| crystal | space group | case | method | remark | result |
|---|---|---|---|---|---|
| diamond cubic silicon | Fd-3m | substitutional platinum atom, charge -1, spin 1/2, about C1 symmetry, nucleus: Si with 4 Si at 2.35 to 2.36 Å, 3.73 Å from the atom with the most spin | DD-PBE0 on HSE06 geometries | not the lowest state that a search found; the ground state is unsure; the isotropic part lacks core polarization | ²⁹Si a_iso -30.0 MHz; b(²⁹Si) (A∥ = a + 2b) -3.29 MHz |
| HBr adsorbed on the clean C54 TiSi2(001) surface | - | coverage 0.64 per nm², reacted: split into Br (on Ti) and H (on Si and Ti), 1 Br-H bond opened | r2SCAN+rVV10 | not checked against measurements; the thin slab distorts; the surface is metastable, as it has a lower form; other products may be lower | reactive adsorption energy E_ads vs. gas-phase adsorbate (more negative = stronger binding) -2.46 eV |
| dissociative electron attachment to gas-phase WClBr3 yielding Cl⁻ and WBr3 | - | - | CCSD(T)//ωB97X-D3(BJ) | not checked against measurements | 0 K thermochemical limit for the reaction 0.27 eV |
| amorphous porous organosilicate (SiCOH) with a 2:3 molar ratio of methyl groups to silicon (Si27C18O45H54 structural model) | - | one CO2 molecule, at the bottleneck in one periodic cell, closest contact 2.64 Å between O of the gas and H of the glass, opening centred 2.5 Å from the nearest atom of the undisturbed structure | r2SCAN+rVV10 | the glass is a bond-switching model; one of the path's saddles is unconfirmed, so the barrier may be too low | jump distance 2.8 Å; maximum net host-atom displacement Δr_max for the jump 0.4 Å; single-hop migration barrier from the shallower site (coarser settings) 0.03 eV; barrier height of that single hop above the lower of its two minima, at coarser numerical settings 0.15 eV |
| the gas-phase ion-pair formation e⁻ + AlClBr → AlCl⁺ + Br⁻ + e⁻ | - | - | r2SCAN-D4//ωB97X-D3(BJ) | not checked against measurements | 0 K thermochemical limit for the reaction 8.34 eV |
| a-TiO2 slab with 4.1 surface OH per nm² | - | reaction HfI4 → HfI3* + I*, supercell area of 1.46 nm² | HSE06-D3(BJ)//r2SCAN+rVV10 | not checked against measurements; one patch of a glass that a learned potential made; other bonds change too | adsorbed-product state energy with respect to the isolated reactants -2.06 eV |
| intermediate in the aqueous cleavage of the Si-N bond of Si(OH)3-NH2 (a cluster model of silicon nitride) by HCl | - | 3 further explicit waters, etchant at 1 mol/L, its parts already together, associative path; at this point: adduct | B3LYP-D4/C-PCM | - | r(Si–N_leaving) 1.881 Å; Si–Cl bond distance (new bond) 2.434 Å; angle θ between the newly formed bond and the bond to the leaving group (LG) 180 deg |
| fluorite calcium fluoride | - | pair made of a calcium monovacancy and an interstitial hydrogen atom, global-minimum configuration found for each charge state | HSE06 hybrid DFT | the supercell may bias an open shell's anisotropy; not checked against measurements | min. slope of formation energy vs. (001) biaxial tensile strain across orientational variants of the defect, charge 0 -122 meV/%; maximum dE_f/dε over defect orientations for biaxial tensile strain in the (001) plane, charge state 0 -6 meV/%; strain derivative of the defect formation energy for uniaxial stress along [110] (tensile strain positive), charge state 0, minimum over defect orientations -34 meV/%; highest slope of formation energy vs. tensile strain among defect orientations, uniaxial stress along [110], charge 0 3 meV/% |
| SiH2N(CH3)2* → N(CH3)2* + SiH2* reaction on silicon-terminated MnP-type RhSi(011) (axes b < a < c) | - | - | harmonic transition-state theory on RPBE//rev-vdW-DF2 | - | log10 kf(200 °C) in s⁻¹ 8.3; log10 kf(300 °C) in s⁻¹ 9.3; log10 kf(400 °C) in s⁻¹ 9.9; base-10 logarithm of the per-site reverse rate constant in s⁻¹ at 300 °C and unit coverages 10.1 |
| a-InGaZnO4 model prepared by cooling at 270 K/ps | - | Ga atom (bonded to 5 O at 1.82 to 2.02 Å), sample 7, generated by quenching, no defect introduced | r2SCAN with semicore states | such values missed their lab check; a learned potential made the glass | NQCC C_Q for Ga-71 -11.6 MHz |
| CHF3 adsorbed on amorphous SiO2 with 4.1 OH per nm² | - | coverage 0.69 per nm², intact | ωB97M-V//r2SCAN+rVV10 | the same calculation in r2SCAN+rVV10 missed its lab check; one small patch, and a learned potential made the glass; the surface is metastable, as it has a lower form | E_ads (negative for stable adsorption) -0.41 eV |
| gas-phase reaction [CdI2]2 → 2 CdI2 | - | - | a collision-limit estimate on ωB97M-V//PBE0-D3(BJ) | not checked against measurements | log10 of the upper limit to the high-pressure-limit rate constant (s⁻¹) at 200 °C 7.4; log10 of the upper limit to the high-pressure-limit rate constant (s⁻¹) at 300 °C 9.0; log10 of the upper limit to the high-pressure-limit rate constant (s⁻¹) at 400 °C 10.2 |